With r²SCAN+rVV10 with HSE06 band edges, we obtain for InGaP<sub>2</sub>(100) [P-4m2] [zincblende (110)] with a Be(0001) [P6<sub>3</sub>/mmc] overlayer (remark: this method failed a lab check: a barrier's change between two metals on one substrate) an electron barrier height of 0.419 eV and a hole barrier height of 1.36 eV.

With r²SCAN+rVV10 with HSE06 band edges, we obtain for Rb<sub>2</sub>O(100) [Fm-3m] with a TiN(100) [Fm-3m] overlayer (remark: this method failed a lab check: a barrier's change between two metals on one substrate) an electron barrier height of 2.08 eV and a hole barrier height of 0.663 eV.

With r²SCAN+rVV10 with HSE06 band edges, we obtain for Cmcm Pd3S(001) on C2/m Al2O3(100) (remark: this method failed a lab check: a barrier's change between two metals on one substrate) an electron barrier height of 2.95 eV and a hole barrier height of 3.69 eV.

With r²SCAN+rVV10 with HSE06 band edges, we obtain for CuAlSe<sub>2</sub>(101) [I-42d] with an AcH<sub>2</sub>(110) [Fm-3m] overlayer (remark: this method failed a lab check: a barrier's change between two metals on one substrate) an electron barrier height of 0.599 eV and a hole barrier height of 1.71 eV.

Calculations on LiNbO<sub>2</sub>(0001) [P6<sub>3</sub>/mmc] with a CuSe<sub>2</sub>(010) [Pnnm] overlayer with r²SCAN+rVV10 with HSE06 band edges (remark: this method failed a lab check: a barrier's change between two metals on one substrate) yield an electron barrier height of 2.22 eV and a hole barrier height of 0.136 eV.

Calculations on AgAlS<sub>2</sub>(101) [I-42d] with an Ag(100) [Fm-3m] overlayer with r²SCAN+rVV10 with HSE06 band edges (remark: this method failed a lab check: a barrier's change between two metals on one substrate) yield an electron barrier height of 1.51 eV and a hole barrier height of 1.68 eV.

With r²SCAN+rVV10 with HSE06 band edges, we obtain for KBrO<sub>3</sub>(11-20) [R3m] with a TiN(100) [Fm-3m] overlayer (remark: this method failed a lab check: a barrier's change between two metals on one substrate) an electron barrier height of 2.25 eV and a hole barrier height of 2.53 eV.

Calculations on an a-Ta<sub>0.7</sub>La<sub>0.3</sub>O<sub>1.89</sub>N<sub>0.21</sub> gate dielectric on 4H-SiC with r²SCAN with hybrid band edges (remark: a learned potential made the glass; this method failed a lab check: barrier for electrons) yield a conduction band step from 4H-SiC to Ta<sub>0.7</sub>La<sub>0.3</sub>O<sub>1.89</sub>N<sub>0.21</sub> of 0.0910 eV.

With r²SCAN+rVV10 with HSE06 band edges, we obtain for Fm-3m NbN(100) on P-3m1 HfS2(0001) (remark: this method failed a lab check: a barrier's change between two metals on one substrate) an electron barrier height of 0.218 eV and a hole barrier height of 1.63 eV.

Calculations on Li<sub>3</sub>NbO<sub>4</sub>(100) [I-43m] with an Ir(100) [Fm-3m] overlayer with r²SCAN+rVV10 with HSE06 band edges (remark: this method failed a lab check: a barrier's change between two metals on one substrate) yield an electron barrier height of 1.97 eV and a hole barrier height of 3.51 eV.

Calculations on RbAlF<sub>4</sub>(100) [P4/mbm] with a ZrTe<sub>2</sub>(0001) [P-3m1] overlayer, coincidence cell 2 with r²SCAN+rVV10 with HSE06 band edges (remark: this method failed a lab check: a barrier's change between two metals on one substrate) yield an electron barrier height of 4.95 eV and a hole barrier height of 4.71 eV.

Calculations on P6/mmm BaAg5(11-21) on I41/a CaWO4(001) with r²SCAN+rVV10 with HSE06 band edges (remark: this method failed a lab check: a barrier's change between two metals on one substrate) yield an electron barrier height of 0.480 eV and a hole barrier height of 5.10 eV.

Calculations on SrCN<sub>2</sub>(01-12) [R-3m] with a BaPd(010) [Cmcm] overlayer with r²SCAN+rVV10 with HSE06 band edges (remark: this method failed a lab check: a barrier's change between two metals on one substrate) yield an electron barrier height of 0.905 eV and a hole barrier height of 3.50 eV.

Calculations on ZnS(10-10) [P6<sub>3</sub>mc] [4H polytype] with a Bi<sub>3</sub>Se<sub>4</sub>(0001) [R-3m] overlayer, coincidence cell 3 with r²SCAN+rVV10 with HSE06 band edges (remark: this method failed a lab check: a barrier's change between two metals on one substrate) yield an electron barrier height of 2.50 eV and a hole barrier height of 0.939 eV.

Calculations on Ir(001) deposited on HfO<sub>2</sub>(110) (polar orthorhombic hafnia structure) with r²SCAN+rVV10 with HSE06 band edges yield an electron barrier height of 3.13 eV.

Calculations on I4/mmm MoSi2(001) on Fm-3m SrSe(100) with r²SCAN+rVV10 with HSE06 band edges (remark: this method failed a lab check: a barrier's change between two metals on one substrate) yield an electron barrier height of 0.866 eV and a hole barrier height of 2.07 eV.

Calculations on MoSe<sub>2</sub>(0001) [P6<sub>3</sub>/mmc] with a SrPd<sub>2</sub>(111) [Fd-3m] overlayer with r²SCAN+rVV10 with HSE06 band edges (remark: this method failed a lab check: a barrier's change between two metals on one substrate) yield an electron barrier height of 0.348 eV and a hole barrier height of 1.05 eV.

With r²SCAN+rVV10 with HSE06 band edges, we obtain for Rb<sub>2</sub>O(111) [Fm-3m] with a PtIn<sub>2</sub>(111) [Fm-3m] overlayer, coincidence cell 3 (remark: this method failed a lab check: a barrier's change between two metals on one substrate) an electron barrier height of 2.02 eV and a hole barrier height of 0.722 eV.

Calculations on TiN(001) deposited on SiO<sub>2</sub>(0001) (quartz structure) with r²SCAN+rVV10 with HSE06 band edges yield an electron barrier height of 0.706 eV.

With r²SCAN+rVV10 with HSE06 band edges, we obtain for Fm-3m Cu(111) on R3c Ag3AsS3(11-20) (remark: this method failed a lab check: a barrier's change between two metals on one substrate) an electron barrier height of 0.860 eV and a hole barrier height of 0.917 eV.

With r²SCAN+rVV10 with HSE06 band edges, we obtain for CaCd<sub>2</sub>P<sub>2</sub>(0001) [P-3m1] with a Ni<sub>2</sub>Si(101) [Pnma] overlayer (remark: this method failed a lab check: a barrier's change between two metals on one substrate) an electron barrier height of 0.871 eV and a hole barrier height of 0.748 eV.

With r²SCAN+rVV10 with HSE06 band edges, we obtain for KBrO<sub>3</sub>(11-20) [R3m] with an Au(111) [Fm-3m] overlayer (remark: this method failed a lab check: a barrier's change between two metals on one substrate) an electron barrier height of 2.23 eV and a hole barrier height of 2.56 eV.

With r²SCAN+rVV10 with HSE06 band edges, we obtain for KCl(100) [Fm-3m] with a Pt(100) [Fm-3m] overlayer (remark: this method failed a lab check: a barrier's change between two metals on one substrate) an electron barrier height of 3.29 eV and a hole barrier height of 3.30 eV.

Calculations on Pnnm PtGe2(010) on Fm-3m KF(100) with r²SCAN+rVV10 with HSE06 band edges (remark: this method failed a lab check: a barrier's change between two metals on one substrate) yield an electron barrier height of 2.70 eV and a hole barrier height of 5.70 eV.

Calculations on an a-Al<sub>0.9</sub>Ho<sub>0.1</sub>O<sub>1.5</sub> gate dielectric on GaN with r²SCAN with hybrid band edges (remark: a learned potential made the glass; this method failed a lab check: barrier for electrons; 4f levels left out) yield a conduction band step from GaN to Al<sub>0.9</sub>Ho<sub>0.1</sub>O<sub>1.5</sub> of 2.44 eV.

With r²SCAN+rVV10 with HSE06 band edges, we obtain for SiO<sub>2</sub>(101) [I-42d] with a TaO<sub>2</sub>(100) [P4<sub>2</sub>/mnm] overlayer (remark: this method failed a lab check: a barrier's change between two metals on one substrate) an electron barrier height of 2.70 eV and a hole barrier height of 5.12 eV.

Calculations on Fm-3m Ag(100) on Fm-3m KF(100) with r²SCAN+rVV10 with HSE06 band edges (remark: this method failed a lab check: a barrier's change between two metals on one substrate) yield an electron barrier height of 3.53 eV and a hole barrier height of 4.87 eV.

With r²SCAN+rVV10 with HSE06 band edges, we obtain for InGaAs<sub>2</sub>(112) [P-4m2] [zincblende (110)] with an In(101) [I4/mmm] overlayer (remark: this method failed a lab check: a barrier's change between two metals on one substrate) an electron barrier height of 0.191 eV and a hole barrier height of 0.368 eV.

Calculations on CaCO<sub>3</sub>(0001) [R-3c] with an ErSb(100) [Fm-3m] overlayer with r²SCAN+rVV10 with HSE06 band edges (remark: this method failed a lab check: a barrier's change between two metals on one substrate; 4f levels left out) yield an electron barrier height of 3.30 eV and a hole barrier height of 3.83 eV.

Calculations on SrTiN<sub>2</sub>(001) [P4/nmm] with a Pd(100) [Fm-3m] overlayer with r²SCAN+rVV10 with HSE06 band edges (remark: this method failed a lab check: a barrier's change between two metals on one substrate) yield an electron barrier height of 0.568 eV and a hole barrier height of 1.35 eV.

With r²SCAN+rVV10 with HSE06 band edges, we obtain for monolayer MoS2 on As(0001) (remark: this method failed a lab check: a barrier's change between two contacts, against spectra) an electron barrier height of 0.245 eV and a hole barrier height of 1.83 eV.

With r²SCAN+rVV10 with HSE06 band edges, we obtain for BiCuS<sub>2</sub>(001) [Pnma] with an Ag(100) [Fm-3m] overlayer (remark: this method failed a lab check: a barrier's change between two metals on one substrate) an electron barrier height of -0.199 eV and a hole barrier height of 1.40 eV.